Simulation summary

third transition state in the aqueous cleavage of the B-N bond of B(NH2)2-NHB(NH2)2 (a cluster model of boron nitride) by water, 3 further explicit waters, in pure water, associative path; at this point: H transfer by ωB97M-V/SMD//B3LYP-D4 -> B-N Wiberg bond order (bond to the leaving group) 0.61, IAO partial charge of the central B 0.80 e, charge of the departing N atom in the intrinsic atomic orbital basis -0.71 e